First-principles data

At the r2SCAN+rVV10 level, W$_2$MoTe$_4$Se$_2$ (P3m1, no. 156) shows a DOS(E$_F$) (with SOC) of 0.02 per eV per atom. At the r²SCAN level, PaPd6Tl (P4/mmm) shows a DOS(E$_F$) (with SOC) of 0.14 per eV per atom. At the r²SCAN level, TiTe (P-6m2) shows a DOS(E$_F$) (with SOC) of 0.25 per eV per atom. At the r²SCAN level, BaAg$_6$Au$_6$ (Immm, no. 71) shows a DOS(E$_F$) (with SOC) of 0.25 per eV per atom.